MS2 run on AgBiTe₂ (silver bismuth ditelluride) (No. 123) finished: formation energy = 0.0 eV per atom
LAK run on In₈AsP₃Sb₄ (No. 5) (remark: doubtful: it includes the strain energy of another functional's geometry) finished: formation energy = -0.4 eV per atom
PET-MAD-S 1.6 (machine-learned potential) run on TiC (P63/mmc) finished: formation energy = -0.6 eV per atom; vs lab value: TiC (Fm-3m): formation enthalpy = -183.5 kJ/mol (298 K)
mBEEF run on VMo₅N₃ (No. 156) (remark: doubtful: it includes the strain energy of another functional's geometry) finished: formation energy = -0.3 eV per atom
optB88-vdW run on Sr4Hg5La (P4/mmm) (remark: doubtful: it includes the strain energy of another functional's geometry) finished: formation energy = -0.6 eV per atom
LDA run on SrSO₃ (strontium sulphite) (No. 11) finished: formation energy = -2.7 eV per atom; vs lab value: SrSO3 (phase not stated): formation enthalpy = -1177 kJ/mol (298 K)
PET-OMat-S (machine-learned potential) run on TaNb3Pd2Si4 (Cm) finished: formation energy = -0.6 eV per atom
LDA run on YRu₂GeSi (No. 107) (remark: doubtful: it includes the strain energy of another functional's geometry) finished: formation energy = -0.8 eV per atom
TM run on NbIr₂Cu₃Al₂ (No. 156) (remark: doubtful: it includes the strain energy of another functional's geometry) finished: formation energy = -0.2 eV per atom
mBEEF run on BaAg2ZnSb (Imm2) (remark: doubtful: it includes the strain energy of another functional's geometry) finished: formation energy = -0.4 eV per atom
PBEsol run on Mn7Ni (I4/mmm) (remark: not the ground state; doubtful) finished: formation energy = 0.0 eV per atom
SevenNet-l3i5 (machine-learned potential) run on C16H8F2N2Se2 (P21/c) (remark: doubtful: it includes the strain energy of another functional's geometry) finished: formation energy = -0.1 eV per atom
TM run on CdHgSe2 (Fd-3m) (remark: doubtful: it includes the strain energy of another functional's geometry) finished: formation energy = -0.3 eV per atom
PET-OMat-S (machine-learned potential) run on Co3CuAl4 (Pmmm) finished: formation energy = -0.5 eV per atom
HSE06 run on MoVSi (Pnma) (remark: doubtful: it includes the strain energy of another functional's geometry) finished: formation energy = -0.5 eV per atom
HSE06 run on SrPbW₂Se₈ (No. 82) finished: formation energy = -0.5 eV per atom
PBEsol run on BaSn5 (P6/mmm) finished: formation energy = -0.4 eV per atom
HSE06 run on Ni5Mn2Sb (I4/mmm) (remark: doubtful: it includes the strain energy of another functional's geometry) finished: formation energy = -0.2 eV per atom
BEEF-vdW run on Zr₂S₂SeTe (No. 11) (remark: doubtful: it includes the strain energy of another functional's geometry) finished: formation energy = -1.3 eV per atom
HSE06 run on Ti3TaSn2 (P-3m1) (remark: doubtful: it includes the strain energy of another functional's geometry) finished: formation energy = -0.3 eV per atom
PBEsol run on Ga₅AlN₃As₃ (No. 156) finished: formation energy = -0.2 eV per atom
PET-OMat-S (machine-learned potential) run on La2NdAg (I4/mmm) finished: formation energy = -0.1 eV per atom
LDA run on CaMgOS (P63mc) (remark: doubtful: it includes the strain energy of another functional's geometry) finished: formation energy = -2.5 eV per atom
PET-MAD-S 1.6 (machine-learned potential) run on InSbTe₂ (No. 12) finished: formation energy = -0.2 eV per atom